According to DFT (PBE), LuReO2N2 (Cmcm) has a mean atomic volume of 15.8 Å³ per atom.
According to r²SCAN+rVV10, PdTl2Te2 (#55) has a rigidity modulus of 10.8 GPa and an E-modulus of 29.5 GPa.
At the HSE06 hybrid DFT level, orthorhombic NaClO4 (#63) shows a computed minimum vertical gap between the valence and conduction bands of 8.11 eV, a density of 2.44 g/cm^3 and a ΔE vs. competing phases of 99 meV atom⁻¹. Experiment gives it a density of 2.52 g/cm³ (orthorhombic).
At the HSEsol level, Ba2P2S6 (#14) shows a ΔEf of -1.35 eV atom⁻¹.
According to r²SCAN+rVV10, CdRb2GeSe4 (#121) has a mean atomic volume of 28.9 Å³ per atom.
At the r2SCAN meta-GGA level, Os3Nb2Ti (#10) shows a density of 14.31 g/cm^3, a ΔE vs. competing phases of 35 meV atom⁻¹, a cohesive energy of 7.38 eV atom⁻¹ and a DOS(EF) of 0.69 per eV per atom.
At the DFT (PBE) level, Ni3CrSi4 (#146) shows a mean atomic volume of 11.6 Å³ per atom.
According to HSE06 hybrid DFT, Hf3CoRh2As3 (P3m1) has a computed minimum vertical gap between the valence and conduction bands of 1.31 eV.